First-principles data

crystal & system & theory & remark & result \\
\hline
interstitial O near the interface of amorphous La2O3 on amorphous SiO2 & 1.8 Å into the amorphous La2O3 from interface 1, bonded to 4 La at charge +2, bonded to 4 La at charge -2 & HSE06 & one site in one model; includes a wider rearrangement of the stack; the defect moves or rebonds away from this site; not converged with the cell's size; this method missed its lab check; includes rebonding & mass-weighted atomic displacement on charge capture or emission, ΔQ (0/-2) 24.0 amu^½ Å \\
cubic indium(III) oxide & Te$_{\mathrm{O}}$ defect, net spin 0 μB at charge +4 and 1 μB at charge +3 & HSE06 & it has rearranged away from the named sites; one charge is never the lowest (negative U) & mass-weighted structural difference ΔQ = (Σ m$_{i}$ ΔR_i²)^½ between charge states +4 and +3 4.68 amu^½ Å; maximum displacement of any atom between the q = +4 and q = +3 geometries 0.31 Å \\